Relaxed structures from a DFT study of a free-standing (110) film of 8 cation layers cut from polar orthorhombic (Pca21) ZrO2; polar axis c, with 1 × (O added as a peroxide) on each face per 37 Å² cell

They can include metastable forms, forms that only their symmetry keeps from distorting, and reference structures, such as a clean host or a free molecule. Many lattices were held, and may come from another functional. Learned potentials proposed many of the starting structures, and made any amorphous part.

A film (34 O and 16 Zr atoms), relaxed in r2SCAN+rVV10:
50
Lattice="5.0847 0 0 0 7.3097 0 0 0 28.4" pbc="T T F"
O 4.69 4.506 7.018
O 4.686 5.966 7.036
O 2.395 1.426 7.384
O 2.118 5.288 7.605
Zr 1.315 3.31 7.74
O 5.076 1.684 7.827
Zr 1.229 7.153 7.821
O 2.878 3.286 8.998
Zr 3.752 5.201 8.975
Zr 3.749 1.466 9.3
O 0.378 3.977 9.467
O 0.005 6.892 9.493
O 2.542 7.097 9.454
O 5.079 1.743 10.923
O 3.037 4.818 10.952
O 2.516 1.879 11.172
Zr 1.258 0.034 11.261
Zr 1.309 3.613 11.299
O 0.548 5.533 11.828
O 3.083 7.071 12.342
Zr 3.819 1.732 12.82
Zr 3.814 5.26 12.902
O 0.035 3.386 13.016
O 0.527 0.597 13.154
O 2.569 3.571 13.175
O 3.071 1.198 14.639
O 0.015 5.543 14.595
O 2.559 5.714 14.76
Zr 1.268 3.85 14.862
Zr 1.272 0.066 14.982
O 0.531 2.043 15.454
O 3.073 3.56 15.971
Zr 3.826 5.512 16.463
Zr 3.815 1.752 16.551
O 5.077 7.201 16.641
O 2.539 0.064 16.85
O 0.485 4.343 16.814
O 2.524 2.221 18.318
O 2.951 5.138 18.294
O 5.066 1.952 18.351
Zr 1.272 0.282 18.533
Zr 1.258 3.893 18.711
O 0.39 5.848 18.981
O 2.822 0.114 19.836
Zr 3.731 2.092 19.995
O 5.013 3.703 20.23
Zr 3.824 5.504 20.179
O 2.564 3.791 20.481
O 0.166 0.699 20.603
O 4.858 6.836 21.382
